First-principles data

## ferroelectric orthorhombic HfO$_{2}$, pair made of a substitutional Sr impurity at the Hf site and a substitutional Sr impurity at the Hf site, charge -1, spin 1/2, about C1 symmetry, nucleus: Sr with 8 O at 2.33 to 2.96 Å, part of the defect, 2.33 Å from the atom with the most spin
hybrid DFT (HSE06) results
remark: the electron may be partly the host's own; the isotropic part lacks core polarization
strontium-87 hyperfine tensor eigenvalue closest to zero: -12.3 MHz
intermediate-magnitude principal value of the ⁸⁷Sr hyperfine tensor: -12.4 MHz
⁸⁷Sr principal hyperfine coupling constant of largest magnitude: -33.3 MHz